Relaxed structures from a DFT study of cyclo[CCHCH2CH2CHCHCHCH] adsorbed on Al/Cu-terminated θ-CuAl2(101)

They can include metastable forms and reference structures, such as a clean host or a free molecule. Learned potentials proposed many of the starting structures, and made any amorphous part.

A slab (Al48C8Cu24H9), relaxed in rev-vdW-DF2 with the first 30 atoms held:
89
Lattice="12.0884 0 0 -3.0221 11.6434 0 0 0 22.5" pbc="T T F"
Al 3.979 2.763 6
Al 10.023 2.763 6
Al 0.957 6.644 6
Al 7.001 6.644 6
Al -2.065 10.525 6
Al 3.979 10.525 6
Cu 0 1.254 6.348
Cu 6.044 1.254 6.348
Cu 3.022 5.135 6.348
Cu 9.066 5.135 6.348
Cu 0 9.016 6.348
Cu 6.044 9.016 6.348
Al 0.957 3.626 6.696
Al 7.001 3.626 6.696
Al 3.979 7.507 6.696
Al 10.023 7.507 6.696
Al 0.957 11.388 6.696
Al 7.001 11.388 6.696
Al 2.065 1.235 7.896
Al 8.11 1.235 7.896
Al -0.957 5.116 7.896
Al 5.088 5.116 7.896
Al 2.065 8.997 7.896
Al 8.11 8.997 7.896
Cu 3.022 3.607 8.244
Cu 9.066 3.607 8.244
Cu 0 7.488 8.244
Cu 6.044 7.488 8.244
Cu 3.022 11.369 8.244
Cu 9.066 11.369 8.244
Al 5.051 2.077 8.596
Al 11.108 2.074 8.615
Al 2.048 5.951 8.586
Al 8.077 5.956 8.582
Al 5.042 9.834 8.595
Al -0.95 9.855 8.6
Al 0.964 3.586 9.734
Al 7.008 3.571 9.733
Al 4.003 7.425 9.708
Al 10.021 7.441 9.745
Al 6.993 11.316 9.754
Al 0.966 11.376 9.805
Cu 9.021 2.026 10.144
Cu -0.025 5.909 10.127
Cu 6.025 5.916 10.135
Cu 9.028 9.803 10.134
Cu 2.997 2.044 10.187
Cu 2.989 9.813 10.18
Al 0.891 0.546 10.458
Al 4.006 4.323 10.527
Al 10.012 4.383 10.491
Al 1.009 8.175 10.478
Al 6.993 8.247 10.496
Al 6.885 0.527 10.605
Al -1.027 9.632 11.55
Al 8.068 5.891 11.642
Al 5.037 9.747 11.619
Al 11.058 2.035 11.699
Al 2.006 5.793 11.671
Al 4.986 2.043 11.87
Cu 3.077 8.082 11.944
Cu 2.858 0.283 12.002
Cu 9.073 0.422 12.027
Cu -0.046 4.338 12.027
Cu 6.121 4.329 12.012
Cu 9.051 8.183 12.029
Al 7.759 2.565 12.321
Al 1.7 2.712 12.318
Al 4.706 6.35 12.346
Al -1.365 6.429 12.341
Al 1.619 10.21 12.263
Al 7.667 10.25 12.345
C 2.727 1.624 13.674
H 1.058 0.325 13.929
C 4.13 2.001 13.931
H 4.241 3.087 14.073
C 2.114 0.489 14.184
C 1.816 10.363 14.323
H -0.131 9.363 14.45
C 5.232 1.274 14.543
H 2.468 9.496 14.521
C 2.561 11.59 14.643
H 6.027 1.957 14.867
C 0.469 10.091 15.026
H 3.594 11.429 14.971
C -0.386 11.321 15.343
H -1.255 10.977 15.928
H 3.219 0.346 15.997
H 0.698 9.597 15.988

A slab (Al48C8Cu24H9), relaxed in rev-vdW-DF2 with the first 30 atoms held:
89
Lattice="12.0884 0 0 -3.0221 11.6434 0 0 0 22.5" pbc="T T F"
Al 3.979 2.763 6
Al 10.023 2.763 6
Al 0.957 6.644 6
Al 7.001 6.644 6
Al -2.065 10.525 6
Al 3.979 10.525 6
Cu 0 1.254 6.348
Cu 6.044 1.254 6.348
Cu 3.022 5.135 6.348
Cu 9.066 5.135 6.348
Cu 0 9.016 6.348
Cu 6.044 9.016 6.348
Al 0.957 3.626 6.696
Al 7.001 3.626 6.696
Al 3.979 7.507 6.696
Al 10.023 7.507 6.696
Al 0.957 11.388 6.696
Al 7.001 11.388 6.696
Al 2.065 1.235 7.896
Al 8.11 1.235 7.896
Al -0.957 5.116 7.896
Al 5.088 5.116 7.896
Al 2.065 8.997 7.896
Al 8.11 8.997 7.896
Cu 3.022 3.607 8.244
Cu 9.066 3.607 8.244
Cu 0 7.488 8.244
Cu 6.044 7.488 8.244
Cu 3.022 11.369 8.244
Cu 9.066 11.369 8.244
Al 5.054 2.08 8.593
Al 11.114 2.081 8.613
Al 2.048 5.95 8.584
Al 8.073 5.955 8.581
Al 5.033 9.833 8.593
Al -0.952 9.858 8.597
Al 0.976 3.588 9.748
Al 7.007 3.568 9.734
Al 4.003 7.421 9.706
Al 10.019 7.44 9.741
Al 6.988 11.312 9.746
Al 0.976 11.382 9.787
Cu 9.023 2.029 10.139
Cu -0.024 5.906 10.131
Cu 6.021 5.913 10.133
Cu 9.029 9.803 10.138
Cu 3.001 2.047 10.197
Cu 2.982 9.818 10.193
Al 0.855 0.568 10.429
Al 4.017 4.297 10.547
Al 10.015 4.383 10.493
Al 1.029 8.16 10.478
Al 6.991 8.242 10.494
Al 6.871 0.546 10.594
Al 8.066 5.883 11.641
Al -1.048 9.584 11.574
Al 5.041 9.754 11.602
Al 11.036 2.044 11.715
Al 2.015 5.785 11.668
Cu 2.808 0.262 11.925
Al 4.972 2.034 11.945
Cu 3.092 8.081 11.94
Cu 9.071 0.423 12.016
Cu -0.037 4.337 12.035
Cu 6.126 4.327 12.013
Cu 9.032 8.171 12.03
Al 1.655 2.649 12.348
Al 7.763 2.569 12.316
Al -1.366 6.431 12.343
Al 1.563 10.191 12.268
Al 7.662 10.25 12.341
Al 4.703 6.333 12.35
C 2.709 1.522 13.66
H 6.468 0.201 13.89
H 0.991 0.337 13.94
C 4.113 1.93 13.872
H 4.139 3.031 13.993
C 2.078 0.356 14.118
C 1.876 10.376 14.294
H 2.537 9.511 14.479
C 2.69 11.638 14.67
C 4.945 1.285 14.983
C 0.605 10.152 15.012
C -0.546 10.873 14.959
H 5.703 2.024 15.295
H -1.385 10.463 15.533
H 0.559 9.246 15.628
H 3.271 11.386 15.577
H 4.3 1.118 15.864

A slab (Al48C8Cu24H9), relaxed in rev-vdW-DF2 with the first 30 atoms held:
89
Lattice="12.0884 0 0 -3.0221 11.6434 0 0 0 22.5" pbc="T T F"
Al 3.979 2.763 6
Al 10.023 2.763 6
Al 0.957 6.644 6
Al 7.001 6.644 6
Al -2.065 10.525 6
Al 3.979 10.525 6
Cu 0 1.254 6.348
Cu 6.044 1.254 6.348
Cu 3.022 5.135 6.348
Cu 9.066 5.135 6.348
Cu 0 9.016 6.348
Cu 6.044 9.016 6.348
Al 0.957 3.626 6.696
Al 7.001 3.626 6.696
Al 3.979 7.507 6.696
Al 10.023 7.507 6.696
Al 0.957 11.388 6.696
Al 7.001 11.388 6.696
Al 2.065 1.235 7.896
Al 8.11 1.235 7.896
Al -0.957 5.116 7.896
Al 5.088 5.116 7.896
Al 2.065 8.997 7.896
Al 8.11 8.997 7.896
Cu 3.022 3.607 8.244
Cu 9.066 3.607 8.244
Cu 0 7.488 8.244
Cu 6.044 7.488 8.244
Cu 3.022 11.369 8.244
Cu 9.066 11.369 8.244
Al 5.066 2.078 8.61
Al 11.093 2.078 8.593
Al 8.093 5.95 8.588
Al 2.032 5.958 8.579
Al -1.009 9.832 8.599
Al 5.094 9.857 8.59
Al 0.958 3.575 9.722
Al 7.007 3.586 9.743
Al 3.976 7.439 9.74
Al 10.048 7.426 9.715
Al 0.945 11.318 9.748
Al 7.025 11.367 9.807
Cu 2.981 2.028 10.137
Cu -0.017 5.918 10.136
Cu 6.02 5.904 10.131
Cu 2.981 9.808 10.135
Cu 9.037 2.053 10.187
Cu 9.026 9.818 10.208
Al 6.931 0.56 10.453
Al 10.047 4.333 10.524
Al 3.975 4.382 10.494
Al 0.948 8.247 10.496
Al 7.072 8.157 10.472
Al 0.843 0.534 10.605
Al 5.03 9.62 11.503
Al 2.024 5.888 11.645
Al -1.007 9.75 11.622
Al 5.021 2.039 11.693
Al 8.052 5.786 11.687
Al 11.031 2.05 11.861
Cu 8.93 0.291 11.95
Cu 3.03 0.43 12.022
Cu 0.069 4.328 12.009
Cu 6.008 4.335 12.038
Cu 9.124 8.079 11.957
Cu 3.012 8.185 12.023
Al 1.74 2.598 12.298
Al 4.681 6.428 12.344
Al 7.605 10.136 12.332
Al 1.614 10.247 12.339
Al 7.767 2.721 12.363
Al -1.334 6.349 12.354
H 7.011 0.388 13.697
C 8.765 1.549 13.698
C 8.078 0.362 13.973
C 10.146 1.971 13.969
H 10.203 3.059 14.117
H 4.914 9.92 14.305
C 11.786 0.014 14.437
C 11.365 1.324 14.4
C 7.932 10.458 14.383
H 0.066 2.056 14.608
H 8.555 9.578 14.607
H -2.245 11.51 14.551
C 5.321 10.802 14.84
C 6.723 10.478 15.344
H 4.662 10.901 15.725
H 6.658 9.483 15.814
H 6.979 11.186 16.15
